{"formula": "LuInSn2", "sg": "P4/nmm", "case": "+4.5% shear strain between [110] and [001]", "xc": "optB86b-vdW", "DOS near EF (about ±0.2 eV) [states/eV per atom]": 0.475}
{"formula": "Na2Li2RhO4", "sg": "C2/m", "xc": "HSE06 hybrid DFT", "total magnetic moment per atom [Bohr magnetons per atom]": 0.11}
{"formula": "LaGaOSe2", "sg": "P4/nmm", "xc": "r2SCAN meta-GGA", "mean atomic volume [Å³/atom]": 21.4}
{"formula": "Ir2Ga5", "sg": "C2/c", "case": "-1% uniaxial strain along [010]", "xc": "r2SCAN meta-GGA", "length of lattice vector a [Å]": 13.14, "b lattice parameter [Å]": 4.730, "c [Å]": 7.488, "density ρ [g/cm3]": 10.79, "mean distance to the closest neighbouring atom [Å]": 2.506, "minimum first-shell coordination distance d_min of Ga [Å]": 2.464}